Calculated properties

compound  symmetry  system  functional  remark  result
B-Ta2O5  C2/c  zinc dopant on a tantalum site, sublattice concentration 1/12  PBE0  -  calculated gap between the highest occupied and lowest unoccupied levels 2.838 eV; total magnetic moment per cell 3 μB; largest single-site spin moment (m_max) 1.387 μB
SbAsP6  R3  -  DFT-PBEsol  -  incompressibility 40 GPa
InCo2Y  Pmma  silver dopant on an indium site, sublattice concentration 1/8  r²SCAN+rVV10  doubtful: it includes the strain energy of another functional's geometry  ΔE_sub 0.31 eV
AgPdSr2  P4/mmm  lanthanum dopant on a strontium site, sublattice concentration 1/16  r²SCAN+SOC  doubtful: it includes the strain energy of another functional's geometry  ΔE_sub -0.35 eV
Ru7Ti3Ta2  P3m1  -  MS0  -  calculated bandgap energy 0.00 eV
V2Ti2CN3  R-3m  -  DFT-PBEsol  -  calculated bandgap energy 0.00 eV
L10 CuAu  P4/mmm  vanadium dopant on a copper site, sublattice concentration 1/16  vdW-DF2  -  DOS within ~0.4 eV of E_F 0.377 states/eV per atom; spin polarization near the Fermi level 13.50 %; total magnetic moment per cell 2.068 μB; largest single-site spin moment (m_max) 1.858 μB
GaV4MgC2(11-20) surface  P-6m2  5.8 Å thick film  HSEsol  -  workfunction 3.59 eV
Sc2SbS  R3m  -  PET-OMAD-S (machine-learned potential)  -  lowest zone-center optical phonon frequency (negative if imaginary) 134.9 1/cm
BiIn2RuO8  Cmmm  neutral indium-site vacancy, 24-atom cell, chemical potentials of the pure elements  DFT-r2SCAN  doubtful: the reference from which the result counts may be unsound  defect formation energy 7.39 eV
ordered YTe0.5S0.5(11-20) surface  R3m  9.9 Å thick film  MS-PBEl  -  DOS within ~0.2 eV of E_F 0.651 states/eV per atom
BeSiAs2  Pmn21  -  rSCAN  -  volume 19.0 Å3/atom